DFT results

compound	symmetry	case	functional	remark	result
gaseous FeI	-	name: iron monoiodide	binary-encounter-Bethe (BEB) theory on Hartree-Fock orbitals with an ωB97M-V threshold	not checked against measurements; Hartree-Fock's electronic state may differ from DFT's; a ground state's spin is unsure	electron-impact ionisation rate coefficient for Maxwellian electrons at kT = 2 eV 9.2e-16 m³/s; electron-impact ionisation rate coefficient for Maxwellian electrons at kT = 3 eV 5.3e-15 m³/s; electron-impact ionisation rate coefficient for Maxwellian electrons at kT = 5 eV 2.5e-14 m³/s; electron-impact ionisation rate coefficient for Maxwellian electrons at kT = 10 eV 9.5e-14 m³/s
O-deficient, B-doped monoclinic ZrO2 (P21/c), 6.25% of cation sites holding B and 1.56% of O sites empty for charge neutrality	-	fully relaxed Zr30B2O63 supercell, one special quasi-random structure	r²SCAN+rVV10	-	calculated density 5.571 g/cm^3; effective polar phonon wavenumber 358 cm-1
Au	Fm-3m	Pt migration by the vacancy mechanism, path: the lowest for long-range travel, on Au's site, paired with a vacancy of Au	r²SCAN	a rival form or path lies close; the same calculation in PBEsol missed its lab check	minimum eigenvalue of ΔPij = Pij(saddle) − ⟨Pij(ground state)⟩, averaged over orientations, P being the elastic dipole tensor (positive for expansion) 0.5 eV; intermediate principal component of the activation elastic dipole, saddle point minus orientation-averaged ground state (positive if it expands the crystal) 1.7 eV; maximum eigenvalue of the elastic dipole difference P_saddle − ⟨Pgs⟩, with ⟨ ⟩ the average over orientations (positive = expansive) 7.1 eV
gas-phase reaction WCl5(PH3) → WCl5 + PH3	-	-	a collision-limit estimate on ωB97M-V//PBE0-D3(BJ)	not checked against measurements; spin-orbit coupling is treated only roughly	maximum possible log10 k∞ at 200 °C, k∞ in s⁻¹ 10.1; maximum possible log10 k∞ at 300 °C, k∞ in s⁻¹ 11.2; maximum possible log10 k∞ at 400 °C, k∞ in s⁻¹ 12.0